First-principles data

A nanosheet of BiSbSe₂Te (+2.25% in-plane biaxial strain) was studied in PBEsol, where its ionization potential (IP) equals 5.75 eV.
Within HSE06, a sheet of SrSnF2I2 (remark: doubtful: the step to a band edge, which was taken from another method's bands, may not hold here) is found to have an ionization potential (IP) of 6.75 eV.
Within HSEsol, a nanosheet of Bi₂SeTe₂ (remark: doubtful) is found to have an ionization potential (IP) of 6.31 eV.
A nanosheet of calcium dichloride (-3% in-plane uniaxial strain perpendicular to the shortest lattice vector) was studied in LDA, where its ionization potential (IP) equals 8.24 eV.
A sheet of TlGaSeTe was studied in HSE06 (remark: doubtful), where its ionization potential (IP) equals 4.84 eV.
Within PBE, a nanosheet of ordered ZrSSe₀.₅Te₀.₅ (remark: doubtful) is found to have an ionization potential (IP) of 5.02 eV.
A sheet of InGaSe2 (+4% biaxial strain in its plane) was studied in HSE06, where its ionization potential (IP) equals 6.28 eV.
A nanosheet of plumbous oxide was studied in PBE, where its ionization potential (IP) equals 4.66 eV.
Within PBEsol, a nanosheet of GeMoTe₃ is found to have an ionization potential (IP) of 4.63 eV.
A nanosheet of BiNbO₆Sn₂ (+0.8% in-plane biaxial strain) was studied in r2SCAN, where its ionization potential (IP) equals 5.82 eV.
Within HSE06@PBE, a nanosheet of Cd₂Cl₆Zn (lattice parameters set to Mg₂ZnCl₆ values) is found to have an ionization potential (IP) of 8.72 eV.
Within optB88-vdW, a nanosheet of SSeZr (remark: doubtful) is found to have an ionization potential (IP) of 6.06 eV.
Within rSCAN, a sheet of Ge2TeSe (remark: doubtful) is found to have an ionization potential (IP) of 4.53 eV.
A nanosheet of lead sulphide (lattice parameters set to SnS values) was studied in HSE06@PBE, where its ionization potential (IP) equals 4.61 eV.
A nanosheet of gallium monoselenide (+1% in-plane biaxial strain) was studied in LDA, where its ionization potential (IP) equals 6.00 eV.
Within PBE, a sheet of Sb2S3 is found to have an ionization potential (IP) of 5.68 eV.